## cubic TiIrBi (F-43m)
r²SCAN results
r2SCAN gap without the coupling: 0.93 eV

## orthorhombic yttrium orthoscandate (Ibca)
r²SCAN results
r2SCAN gap without the coupling: 4.54 eV
measured: YScO3 (phase not stated): band gap 5.8 eV (film, co-sputtered on Ge)

## tetragonal Ca2Ga2SiO6(OH)2 (I-42m)
r²SCAN results
r2SCAN gap without the coupling: 4.36 eV

## monoclinic RbLaTiSe4 (P2_1/m)
r²SCAN results
r2SCAN gap without the coupling: 2.03 eV

## Cu2ZnSnS4 (Pmn21)
r²SCAN results
r2SCAN gap without the coupling: 0.39 eV

## orthorhombic LaGaSe2 (Pmc2_1)
r²SCAN results
r2SCAN gap without the coupling: 0.83 eV

## trigonal Na2(NH3)2B12H12 (P-3m1)
r²SCAN results
r2SCAN gap without the coupling: 5.73 eV

## triclinic C10H10BrNO3S (P-1)
r²SCAN results
r2SCAN gap without the coupling: 2.54 eV

## Cs3InAs2 (Ibam)
r²SCAN results
r2SCAN gap without the coupling: 0.90 eV

## monoclinic Sn3S2Br2 (C2/m)
r²SCAN results
r2SCAN gap without the coupling: 1.06 eV

## Ag2InF5 (Cmcm)
r²SCAN results
r2SCAN gap without the coupling: 1.57 eV

## cubic LiZrCoGe (F-43m)
r²SCAN results
r2SCAN gap without the coupling: 1.33 eV

## monoclinic In3SbTe6 (P2_1/m)
r²SCAN results
r2SCAN gap without the coupling: 0.18 eV

## trigonal Rb2Sn2BiSb (P3m1)
r²SCAN results
r2SCAN gap without the coupling: 0.28 eV

## triclinic C18H20N4O8 (P-1)
r²SCAN results
r2SCAN gap without the coupling: 2.03 eV

## orthorhombic disilicon dinitride oxide (Cmc2_1)
r²SCAN results
r2SCAN gap without the coupling: 5.61 eV